First-principles data

## Ti6CuRhPt4 (Pmmm)
HSE06 results
density of states N(E) averaged over approximately E_F ± 0.4 eV: 0.751 states/eV per atom

## C18H8N4Te2 (C2/m), biaxial ε_∥ = -2%, (001) plane
rVV10 results
density of states N(E) averaged over approximately E_F ± 0.4 eV: 0.168 states/eV per atom
energy relative to the unstrained structure: 1.412 meV atom⁻¹
direction-averaged in-plane stress σ_ip (positive for tension): -1.081 GPa

## orthorhombic strontium molybdenum trioxide, biaxial ε_∥ = -1.6%, (001) plane
r²SCAN results
density of states N(E) averaged over approximately E_F ± 0.4 eV: 0.378 states/eV per atom
energy relative to the unstrained structure: 5.970 meV atom⁻¹
direction-averaged in-plane stress σ_ip (positive for tension): -4.862 GPa

## Zr8C4O (P-4m2), biaxial ε_∥ = +0.5%, (001) plane
PBEsol results
density of states N(E) averaged over approximately E_F ± 0.4 eV: 0.549 states/eV per atom
energy relative to the unstrained structure: 0.865 meV atom⁻¹
direction-averaged in-plane stress σ_ip (positive for tension): 1.991 GPa

## CrWMo2C2N2 (P-3m1)
optPBE-vdW results
density of states N(E) averaged over approximately E_F ± 0.4 eV: 0.388 states/eV per atom

## YNiS3 (Pnma)
LDA results
density of states N(E) averaged over approximately E_F ± 0.4 eV: 0.466 states/eV per atom

## Co2Pt2Ni3Al7 (P4/mmm)
HISS results
density of states N(E) averaged over approximately E_F ± 0.4 eV: 0.238 states/eV per atom

## BaTa4O6 (P4/mmm)
vdW-DF3-opt2 results
density of states N(E) averaged over approximately E_F ± 0.4 eV: 0.211 states/eV per atom

## WV3O8 (Cmmm), biaxial ε_∥ = +2%, (001) plane
r²SCAN results
density of states N(E) averaged over approximately E_F ± 0.4 eV: 0.332 states/eV per atom
spin polarization near the Fermi level: 98.14 %
largest local magnetic moment (spin contribution): 1.681 μ_B
energy relative to the unstrained structure: 10.31 meV atom⁻¹
direction-averaged in-plane stress σ_ip (positive for tension): 8.245 GPa

## La3Cu4Ge4 (I-43m)
PBEsol results
density of states N(E) averaged over approximately E_F ± 0.4 eV: 0.554 states/eV per atom

## Ti2SiMoC4 (P3m1), (0001)-plane biaxial strain: -3%, cell clamped out of plane
r²SCAN results
density of states N(E) averaged over approximately E_F ± 0.4 eV: 0.337 states/eV per atom
energy relative to the unstrained structure: 32.43 meV atom⁻¹
direction-averaged in-plane stress σ_ip (positive for tension): -14.76 GPa

## Mn2AlSi (I4/mmm), ↑↓↑↓ spin stacking of (001) planes
r²SCAN-L results
density of states N(E) averaged over approximately E_F ± 0.4 eV: 0.538 states/eV per atom
spin polarization near the Fermi level: 14.51 %
largest local magnetic moment (spin contribution): 2.498 μ_B

## Sc4Rh8Zn2AlGa (I4/mmm)
r²SCAN results
density of states N(E) averaged over approximately E_F ± 0.4 eV: 0.297 states/eV per atom

## MgTaRuCu (P4222)
optB86b-vdW results
density of states N(E) averaged over approximately E_F ± 0.4 eV: 0.599 states/eV per atom

## La2Ag3Al (Fmmm)
PBEsol results
density of states N(E) averaged over approximately E_F ± 0.4 eV: 0.738 states/eV per atom

## BAl6N6Sb (R3m)
PBEsol results
density of states N(E) averaged over approximately E_F ± 0.4 eV: 0.069 states/eV per atom